Calculated properties

Compound, Space group, Functional, Mean bond length between the F site and its 2 nearest neighbours [Å]
monoclinic Be₂F₃I, "Cm, No. 8", HSE06+D3, 1.559